r²SCAN with a full core hole gives an O atom (neighbours Ga at 1.98 Å (which has 6 O), In at 2.12 Å (5 O), In at 2.12 Å (5 O), Ga at 2.34 Å (5 O)) in amorphous oxide of In and Ga in the atomic ratio 1:2 (melt-quench model no. 2, without defects, 1 eV smearing, energy calibration from the experimental ZnO peak position) (remark: not checked against measurements; a learned potential made the glass) a σ_peak (O K-edge absorption, 1st of 3 peaks) of 0.72 Mb, a cross section at the 2nd of 3 maxima in the O K-edge NEXAFS of 0.82 Mb and an O K-edge XAS peak height (absolute cross section, 3rd of 3 peaks) of 0.87 Mb.
r²SCAN with a full core hole gives an O atom (neighbours Zn at 2.05 Å (which has 5 O), In at 2.12 Å (6 O), In at 2.20 Å (6 O), In at 2.28 Å (6 O)) in amorphous In-Zn oxide (In:Zn = 5:1) (defect-free, quenched sample 1, 1 eV broadening, energy scale calibrated to ZnO's measured peak) (remark: not checked against measurements; a learned potential made the glass) a σ_peak (O K-edge absorption, 1st of 2 peaks) of 0.92 Mb and a cross section at the 2nd of 2 maxima in the O K-edge NEXAFS of 0.81 Mb.